DFT results

ThCu2Si2 (thorium copper silicide) in #139; DFT (r2SCAN); density: 8.35 g/cm³; energy above the convex hull of competing phases: -77 meV/atom; cohesion energy: 5.21 eV atom⁻¹; electronic DOS g(EF): 0.27 per eV per atom
HgThTe4 (mercury thorium telluride) in #125; r2SCAN+rVV10; density: 7.24 g/cm³; energy above the convex hull of competing phases: 173 meV/atom; cohesion energy: 3.49 eV atom⁻¹
LaN (lanthanum nitride) in #160; DFT (r2SCAN); density: 6.77 g/cm³; energy above the convex hull of competing phases: -199 meV/atom; cohesion energy: 5.89 eV atom⁻¹; vs experimental value: LaN (Fm-3m): cohesive energy = 6.26 eV per atom; LaN (cubic, Fm-3m): density = 6.73 g/cm³ (298 K)
rock-salt CeN; r2SCAN+rVV10; density: 7.91 g/cm³; energy above the convex hull of competing phases: -172 meV/atom; cohesion energy: 6.32 eV atom⁻¹; electronic DOS g(EF): 0.90 per eV per atom; vs experimental value: density = 7.89 g/cm³ (cubic, 298 K), cohesive energy = 293 kcal/mol, or 6.35 eV per atom (six-coordinate structure)
Li-Ba-Pt compound LiBa2Pt2 in #71; DFT (PBE); density: 8.47 g/cm³; energy above the convex hull of competing phases: 24 meV/atom; cohesion energy: 3.94 eV atom⁻¹; electronic DOS g(EF): 0.48 per eV per atom
Y2CuP2I in #160; r2SCAN+rVV10; density: 5.05 g/cm³; energy above the convex hull of competing phases: 98 meV/atom; cohesion energy: 4.90 eV atom⁻¹
Au2ZrCl6 (gold zirconium chloride) in #87; r2SCAN+rVV10; density: 4.64 g/cm³; cohesion energy: 3.60 eV atom⁻¹
Na-La compound NaLa in #164; DFT (r2SCAN); density: 3.59 g/cm³; cohesion energy: 2.48 eV atom⁻¹
Na3LiSc2O4F2 in P3m1; BEEF-vdW; density: 3.16 g/cm³
Tl2ZrB6O12 in #148; r2SCAN+rVV10; density: 4.88 g/cm³; cohesion energy: 6.49 eV atom⁻¹
CeNiGe in P63/mmc, no spin; DFT (r2SCAN); density: 7.84 g/cm³; cohesion energy: 4.92 eV atom⁻¹
Y-Sc-Ni compound YScNi in #189; DFT (PBE); density: 4.99 g/cm³; energy above the convex hull of competing phases: 20 meV/atom; cohesion energy: 4.68 eV atom⁻¹; electronic DOS g(EF): 1.10 per eV per atom
Y-Ni-In compound YNi4In in #216; r2SCAN+rVV10; density: 8.63 g/cm³; energy above the convex hull of competing phases: -33 meV/atom; cohesion energy: 4.81 eV atom⁻¹; electronic DOS g(EF): 0.68 per eV per atom
W2N3 in P63/mmc; DFT (r2SCAN); density: 11.80 g/cm³; cohesion energy: 6.25 eV atom⁻¹; electronic DOS g(EF): 0.371 per eV per atom
Co-Al compound CoAl3 in #62; DFT (r2SCAN); density: 4.14 g/cm³; energy above the convex hull of competing phases: 16 meV/atom; cohesion energy: 4.23 eV atom⁻¹; electronic DOS g(EF): 0.24 per eV per atom
Os-Al compound OsAl3 in #136; DFT (r2SCAN); density: 6.40 g/cm³; energy above the convex hull of competing phases: 64 meV/atom; cohesion energy: 5.18 eV atom⁻¹
BaCuSi (barium copper silicide) in #194; DFT (r2SCAN); density: 5.04 g/cm³; energy above the convex hull of competing phases: 68 meV/atom; cohesion energy: 3.84 eV atom⁻¹; electronic DOS g(EF): 0.67 per eV per atom
La-Ir-Cu compound LaIrCu4 in #65; DFT (r2SCAN); density: 10.36 g/cm³; energy above the convex hull of competing phases: -23 meV/atom; cohesion energy: 4.74 eV atom⁻¹; electronic DOS g(EF): 0.30 per eV per atom
Li4V2O5 (lithium vanadium oxide) in #12; DFT (r2SCAN); density: 3.71 g/cm³; energy above the convex hull of competing phases: 45 meV/atom; cohesion energy: 5.09 eV atom⁻¹
Ba2MgTeO6 in Fm-3m; r2SCAN+rVV10; density: 6.52 g/cm³; energy above the convex hull of competing phases: -91 meV/atom; cohesion energy: 5.19 eV atom⁻¹
Hf3Nb3Sn2 in R32; DFT (r2SCAN); density: 10.87 g/cm³; energy above the convex hull of competing phases: 71 meV/atom; cohesion energy: 5.82 eV atom⁻¹; electronic DOS g(EF): 1.26 per eV per atom
L12 TiPt3; DFT (PBE); density: 17.09 g/cm³; energy above the convex hull of competing phases: -78 meV/atom; cohesion energy: 6.33 eV atom⁻¹; electronic DOS g(EF): 0.28 per eV per atom
Ra2Rh5B4 (radium rhodium boride) in #69; DFT (r2SCAN); density: 9.79 g/cm³; energy above the convex hull of competing phases: 43 meV/atom; cohesion energy: 5.40 eV atom⁻¹; electronic DOS g(EF): 0.44 per eV per atom
Ag-Au-Be compound AgAuBe68 in #143; DFT (r2SCAN); density: 2.63 g/cm³; energy above the convex hull of competing phases: 26 meV/atom; cohesion energy: 3.76 eV atom⁻¹; electronic DOS g(EF): 0.08 per eV per atom